TiZr₂HfO₈ (I-42m, No. 121), uniaxial strain ε = +0.5% along [110]
functional: DFT-PBEsol
directionally averaged hole effective mass (harmonic mean): 1.585 m_e
E_strained − E_unstrained: -0.023 meV/atom
axial stress under uniaxial loading (tensile positive): -0.162 GPa

MgBaC₂O₆ (R-3m, No. 166), under biaxial strain of +2.25% in the (10-10) plane, other dimensions fixed
functional: PBE+D3
remark: doubtful
directionally averaged hole effective mass (harmonic mean): 1.992 m_e

Zr₂PbCaO₆ (I-42m, No. 121), at the lattice parameters of SrPbZr₂O₆
functional: DFT-r2SCAN
directionally averaged hole effective mass (harmonic mean): 1.434 m_e

CdMgTe₂ (R3m, No. 160), -1% biaxial strain parallel to (0001)
functional: DFT-PBE
directionally averaged hole effective mass (harmonic mean): 0.266 m_e

Ti₂MgP₂O₁₀ (P2₁/c, No. 14), +0.75% shear, axes [010] and [100]
functional: DFT-PBEsol
directionally averaged hole effective mass (harmonic mean): 2.734 m_e
E_strained − E_unstrained: 0.147 meV/atom
shear stress: 0.546 GPa

Na2SbNbO6 (R-3)
functional: vdW-DF-C09
directionally averaged hole effective mass (harmonic mean): 3.323 m_e

ScSr2BiO6 (Imm2)
functional: DFT-PBE
remark: doubtful
directionally averaged hole effective mass (harmonic mean): 1.210 m_e

GeSn₂N₄ (Pm, No. 6)
functional: DFT-PBEsol
remark: doubtful
directionally averaged hole effective mass (harmonic mean): 1.984 m_e

Th2N2BrCl (P21/m), +1.5% biaxial strain in the (001) plane
functional: DFT-PBEsol
remark: doubtful
directionally averaged hole effective mass (harmonic mean): 1.113 m_e

KLaHf2Se6 (P4/mmm)
functional: DFT-r2SCAN
directionally averaged hole effective mass (harmonic mean): 0.537 m_e
single-crystal elastic constant C11: 126.5 GPa
single-crystal elastic constant C12: 30.29 GPa
single-crystal elastic constant C13: 39.27 GPa
single-crystal elastic constant C33: 144.8 GPa

TaScSr₂O₆ (P4/mmm, No. 123), +1.8% shear, axes [110] and [001]
functional: DFT-PBEsol
remark: doubtful
directionally averaged hole effective mass (harmonic mean): 1.436 m_e

alpha-BeCl2 (Ibam)
functional: rev-vdW-DF2
directionally averaged hole effective mass (harmonic mean): 2.873 m_e

SnHfO₄ (P-42₁m, No. 113)
functional: DFT-PBE
directionally averaged hole effective mass (harmonic mean): 1.767 m_e

ReNbS₄, atomically thin sheet, +0.8% in-plane biaxial strain
functional: DFT-PBEsol
directionally averaged hole effective mass (harmonic mean): 1.685 m_e

SnGe₅N₈ (F-43m, No. 216)
functional: DFT-PBE
directionally averaged hole effective mass (harmonic mean): 0.955 m_e

Zr₂PbSrO₆ (Pmm2, No. 25), under biaxial strain of +1.6% in the (010) plane, other dimensions fixed
functional: DFT-PBEsol
remark: doubtful
directionally averaged hole effective mass (harmonic mean): 1.906 m_e